Computed values

formula & space group & method & remark & result \\
\hline
Sn4SiS6 & Cc, No. 9 & r2SCAN+rVV10 & elastically unstable & elastic constant C44 9.9 GPa; elastic constant C55 6.4 GPa; elastic constant C66 1.6 GPa; elastic constant C15 -2.0 GPa; elastic constant C25 3.9 GPa; elastic constant C35 6.5 GPa \\
Rh3Se4 & P-1, No. 2 & DFT-r2SCAN & - & elastic constant C44 50.0 GPa; elastic constant C55 49.5 GPa; elastic constant C66 49.3 GPa; elastic constant C14 -7.6 GPa; elastic constant C15 -16.5 GPa; elastic constant C16 19.9 GPa \\
C14H10Cl2Cu2N4 & P2_1/c, No. 14 & r2SCAN+rVV10 & - & elastic constant C46 3.2 GPa \\
Ti2NiB2 & Cmmm, No. 65 & DFT-r2SCAN & - & elastic constant C44 146 GPa; elastic constant C55 217 GPa; elastic constant C66 119 GPa \\
W3Mn3B4 & Amm2 & DFT-r2SCAN & - & elastic constant C11 490 GPa; elastic constant C12 195 GPa; elastic constant C13 166 GPa; elastic constant C22 544 GPa; elastic constant C23 131 GPa; elastic constant C33 455 GPa \\
BaRh3Ge2 & P6/mmm & DFT-r2SCAN & - & elastic constant C11 212 GPa; elastic constant C12 64.6 GPa; elastic constant C13 108 GPa; elastic constant C33 262 GPa; elastic constant C44 74.8 GPa \\
Cu4P3Se4 & P-1, No. 2 & DFT-r2SCAN & - & elastic constant C45 2.8 GPa; elastic constant C46 -2.1 GPa; elastic constant C56 -6.0 GPa \\
SrRhPtSn2 & P4/nmm, No. 129 & DFT-r2SCAN & - & elastic constant C11 144 GPa; elastic constant C12 66.1 GPa; elastic constant C13 83.3 GPa; elastic constant C33 145 GPa; elastic constant C44 37.9 GPa; elastic constant C66 41.7 GPa \\